Computed values

crystal & space group & case & theory & result \\
\hline
intermetallic Y$_{3}$PdIn$_{5}$ & P$\bar{6}$2m & +1.5% uniaxial strain along [1-100] & HSE & volume 24.2 Å³ per atom \\
hafnium vanadium cobalt silicide HfVCoSi$_{2}$ & I$\bar{4}$m2 & on the lattice of HfZrCoSi2 & GGA-PBEsol & density of states within about 0.2 eV of the Fermi level 1.123 states/eV per atom; spin polarisation near the Fermi level 53.28 %; largest spin moment on one atom 1.958 μB; magnetocrystalline anisotropy (positive for an easy axis) 0.096 meV/atom; magnetocrystalline anisotropy per volume (positive for an easy axis) 0.951 MJ/m³; orbital moment of the most magnetic element -0.072 μB \\